With optB88-vdW, we obtain for the dicalcium stannate (100) surface (Pbam, #55) (14.3 Å thick film) an ionization energy of 5.57 eV.
Calculations on the (10-10) surface of Nb2NiAl3 (P63/mmc) (8.9 Å film) with r2SCAN yield a surface energy γ of 2.25 J m⁻².
Calculations on the Bi1 Ga1 O3 (010) surface (Pmc2$_1$, #26) (5.9 Å thick film) with HISS yield a theoretical E$_{gap}$ of 2.95 eV.
Calculations on the Co1 Rh1 Ru1 (100) surface (I4mm, #107) (9.2 Å thick film) with PBEsol yield a theoretical E$_{gap}$ of 0.00 eV.
With r2SCAN, we obtain for a neutral vacancy on the aluminum sublattice (site 3 of 5) in Al5 As7 Ga3 P1 (Pm, #6) (32-atom supercell, referenced to the pure elements) (remark: doubtful: it includes the strain energy of another functional's geometry) a defect formation energy of 4.64 eV.
Calculations on LaRhPdSi2 (I-4m2) with HSE06 yield a density of states within about 0.2 eV of the Fermi energy of 0.565 states/eV per atom.
Calculations on Ir substituting for Rh in SrRhPF (P4/nmm) (1 in 8) with HSE06 yield a density of states within about 0.4 eV of the Fermi energy of 0.354 states/eV per atom.
Calculations on a tungsten atom occupying a molybdenum lattice site in Mg2 Mo3 O8 (P6$_3$mc, #186) (1 in every 6 substituted) with PBEsol (remark: doubtful: this method may have relaxed the cell to another structure than the given one) yield a unit-cell parameter a of 5.756 angstrom, a lattice parameter c of 10.34 angstrom, an average nearest-neighbor distance at the 6-coordinate dopant site of 2.017 angstrom and a per-atom volume change ΔV/V$_0$ of 0.270 %.
With LDA, we obtain for Pd3CuGa2 (P4/mmm) (remark: doubtful) a density of states within about 0.2 eV of the Fermi energy of 0.420 states/eV per atom.
With PBEsol, we obtain for Hf2 Pd1 Si2 (Immm, #71) a bulk modulus B of 173 GPa.
Calculations on a calcium atom occupying a magnesium lattice site in Cl4 Li2 Mg1 (Cmmm, #65) (1 in every 4 substituted) with r2SCAN yield a substitution energy E$_{sub}$ of -1.26 eV.
Calculations on Cd1 K3 P2 Rb1 (R3m, #160) with PET-OMat-S (machine-learned potential) yield an aggregate shear-wave velocity V$_S$ of 1.738 km/s and a Debye temperature from elastic constants of 171.7 K.